DFT results

An O atom (bonded to 1 In and 2 Ga; 3.57 Å from the defect) at an O vacancy holding one H (charge -1; as H on metal; the missing O was bonded to 3 In and 1 Ga; nearest metals In at 2.2 Å, In at 2.2 Å, Ga at 2.6 Å, In at 2.9 Å and In at 3.0 Å) in amorphous In-Ga-Zn oxide (In:Ga:Zn = 4:1:1) was studied in r2SCAN (remark: not checked against measurements; a learned potential made the glass; metals trap two of the electrons, and in HSE06 such forms are almost never as stable as charge +1; includes a lasting rearrangement of the glass; without the cell's charged background, about 0.2 eV higher per unit of positive charge; with the core hole its sign may differ), where its initial-state contribution to the O 1s binding energy shift from the average over O atoms in the defect-free film equals 0.63 eV and its defect-induced initial-state shift in the O 1s binding energy of the same atom equals 0.27 eV. Within r2SCAN, WSi2 (I4/mmm) (C11b structure, in compression along [001], other stresses relaxed) (remark: past the first instability in r2SCAN) is found to have a strain perpendicular to both the compression axis and [100] at 30% axial shortening of 10.9 %. An O atom (bonded to 4 In; 3.67 Å from the defect) at an O vacancy (charge 0; the missing O was bonded to 2 In and 2 Zn; nearest metals In at 2.1 Å, Zn at 2.1 Å, Zn at 2.6 Å, In at 3.2 Å and In at 3.5 Å) in amorphous 4:2:3 indium-gallium-zinc oxide was studied in r2SCAN (remark: such values missed their lab check; a learned potential made the glass; it may ionize in a larger cell; includes a lasting rearrangement of the glass), where its ¹⁷O C_Q equals 3.32 MHz and its EFG tensor asymmetry equals 0.19. Within HSE06 on r2SCAN geometries, an O atom (bonded to 1 Ga and 2 Zn; to 1 In, 1 Ga and 2 Zn without the defect; 3.81 Å from the defect) at interstitial H (charge -1; as a hydroxyl; nearest metals Ga at 2.3 Å, In at 2.8 Å, In at 2.9 Å, In at 3.2 Å and In at 3.3 Å) in amorphous form of InGaZnO4 (remark: such values missed their lab check; a learned potential made the glass; it may ionize in a larger cell; metals trap two of the electrons, and in HSE06 such forms are almost never as stable as charge +1; the sign means little, as η is near 1) is found to have a ¹⁷O C_Q of -3.15 MHz.